Within r2SCAN meta-GGA, SrZn3 in Pmmn, #59 is found to have a mean density of states in a window of roughly ±0.2 eV centred on EF of 0.388 states/eV per atom.

Within mTASK, the (10-10) surface of Mg5Y in R32 (9.6 Å film) is found to have a mean density of states in a window of roughly ±0.2 eV centred on EF of 0.604 states/eV per atom.

Within HSE06 hybrid DFT, the Ni3Bi2Te2 (110) surface in C2/m, #12 (d_slab = 11.3 Å) is found to have a mean density of states in a window of roughly ±0.2 eV centred on EF of 0.376 states/eV per atom.

the SrRhGa3 (100) surface in I4mm, #107 (d_slab = 13.0 Å) was studied in WC (remark: doubtful: the cell's symmetry or starting geometry may have kept it from a lower structure), where its mean density of states in a window of roughly ±0.2 eV centred on EF equals 0.562 states/eV per atom.

Within DFT (PBEsol), the BaCuCrAs2 (100) surface in I-4m2, #119 (d_slab = 4.1 Å) is found to have a mean density of states in a window of roughly ±0.2 eV centred on EF of 0.350 states/eV per atom, a spin polarization near EF of 100 % and a maximum local spin moment of 2.937 Bohr magnetons.

the NpSi (001) surface in Cmcm, #63 (d_slab = 6.8 Å) was studied in DFT (PBEsol), where its mean density of states in a window of roughly ±0.2 eV centred on EF equals 2.489 states/eV per atom.

the Hf2CN (100) surface in P4/nmm, #129 (d_slab = 9.7 Å) was studied in HSE03+SOC, where its mean density of states in a window of roughly ±0.2 eV centred on EF equals 0.331 states/eV per atom.

Within HISS, the (001) surface of CrAl2 in I41/amd (17.3 Å film) is found to have a mean density of states in a window of roughly ±0.2 eV centred on EF of 0.281 states/eV per atom, a spin polarization near EF of -23.96 % and a maximum local spin moment of 3.929 Bohr magnetons.

the Ta3W2Mo2 (010) surface in P-1, #2 (d_slab = 11.9 Å) was studied in r2SCAN+SOC, where its mean density of states in a window of roughly ±0.2 eV centred on EF equals 0.707 states/eV per atom.

Within r2SCAN meta-GGA, a (10-10)-cut slab of YNi2Ge (thickness ≈ 10 Å, indices referred to the ordered cell) is found to have a mean density of states in a window of roughly ±0.2 eV centred on EF of 0.622 states/eV per atom.

Within DFT (PBEsol), the (11-20) surface of Hf2TaC2N in P3m1 (4.8 Å film) is found to have a mean density of states in a window of roughly ±0.2 eV centred on EF of 0.495 states/eV per atom.

The (11-20) surface of YCo2Zn in R3m (4.0 Å film) was studied in r2SCAN meta-GGA, where its mean density of states in a window of roughly ±0.2 eV centred on EF equals 0.785 states/eV per atom, its spin polarization near EF equals -45.96 % and its maximum local spin moment equals 1.714 Bohr magnetons.

Rh2Al3 in P-3m1 was studied in rev-vdW-DF2, where its mean density of states in a window of roughly ±0.2 eV centred on EF equals 0.575 states/eV per atom.

Within r2SCAN meta-GGA, the Zr2Al3 (110) surface in P4/m, #83 (d_slab = 4.7 Å) is found to have a mean density of states in a window of roughly ±0.2 eV centred on EF of 0.979 states/eV per atom.

Within v2-sregTM, the (010) surface of SrZn2Sn2 in P21/m (6.8 Å film) (remark: doubtful) is found to have a mean density of states in a window of roughly ±0.2 eV centred on EF of 0.409 states/eV per atom.

A (110)-cut slab of Nb4W3Mo4 (thickness: approx. 9 Å, indexing: ordered cell, substitution: Co for outermost W) was studied in DFT-LDA, where its mean density of states in a window of roughly ±0.2 eV centred on EF equals 0.965 states/eV per atom, its spin polarization near EF equals -2.16 % and its maximum local spin moment equals 0.140 Bohr magnetons.